First-principles data

With DFT-HSE06, we obtain for amorphous Si65La18Al17 oxide (remark: a learned potential made the glass) a theoretical band gap including tail states of 5.82 eV.

Calculations on amorphous 40.7In2O3·51.9ZnO·7.4Al2O3 with r2SCAN with HSE06's shift (remark: a learned potential made the glass) yield a n (λ = 633 nm) of 2.070.

Calculations on a-As10Te56Se34 with r2SCAN with HSE06's shift (remark: a learned potential made the glass) yield a n (λ = 1550 nm) of 4.284.

Calculations on a-Ge23Si18Sb18Se41 with r2SCAN with HSE06's shift (remark: a learned potential made the glass) yield a n (λ = 1550 nm) of 3.515.